Calculated properties

r²SCAN predicts that W at the Σ7 (321)[-111] symmetric tilt grain boundary in bcc Mo (solute on the Mo site 3.3 Å away from the interface plane, boundary area of 0.93 nm² per solute atom) (remark: this method missed its lab check) has a segregation energy from a substitutional site in bulk Mo (negative if bound) of 0.03 eV. GGA-PBEsol gives interfacial P in the Mo(110)/Ti-TiN(111) coincidence interface (Ti-terminated TiN) (A = 0.98 nm² per solute, coincidence lattice of 14:13 surface meshes, azimuthal rotation 0.8°, TiN strained by 0.2% and -2.7%) (remark: not checked against measurements; an idealized interface, with no sites tried inside the TiN) a segregation energy from a substitutional site in bulk Mo (negative if bound) (most stable site) of -0.78 eV. r²SCAN predicts that P segregant at the O-terminated Mo(110)/SiO2(0001) coincidence interface (SiO2 as α-quartz) (on the most loosely packed Mo site, 1.19 nm²/solute, 17:6 matched surface cells, rotated 4.7°, SiO2 strained by -0.9%/-4.3%) (remark: not checked against measurements; an idealized interface, with no sites tried inside the SiO2; the partner has distorted) has a segregation energy from a substitutional site in bulk Mo (negative if bound) of -0.07 eV. r²SCAN gives Cu at the Mo(110)/β-Si3N4(0001) coincidence interface (A = 1.05 nm² per solute, coincidence lattice of 15:2 surface meshes, azimuthal rotation 19.5°, Si3N4 strained by 3.6% and 1.5%) (remark: not checked against measurements; an idealized interface, with no sites tried inside the Si3N4) a segregation energy from a substitutional site in bulk Mo (negative if bound) (most stable site) of -1.29 eV. GGA-PBEsol gives P impurity at the coincidence interface of (110)-oriented Mo and (0001)-oriented Ru (interfacial solute density of one atom per 1.05 nm², 15:16 surface cells in coincidence at 24.7°, ruthenium layer strained by 3% and 0.9%) (remark: not checked against measurements; an idealized interface, with no sites tried inside the Ru) a segregation energy from a substitutional site in bulk Mo (negative if bound) (most stable site) of -1.03 eV. r²SCAN predicts that the Cl-decorated Mo(110)–bcc Ta(110) coincidence interface (substituting on the most compressed Mo site, one solute atom per 0.63 nm², matched at 9:8 surface cells, rotated by 19.5°, Ta strained by 1.1% and 1.1%) (remark: not checked against measurements; an idealized interface, with no sites tried inside the Ta; an atom of the conductor has entered the other material) has a segregation energy from a substitutional site in bulk Mo (negative if bound) of -0.08 eV.